Simulation summary

Q: What does PET-MAD-S 1.6 (machine-learned potential) give for ordered AlP0.8As0.2 in Imm2, #44?
A: The bulk modulus is 77 GPa.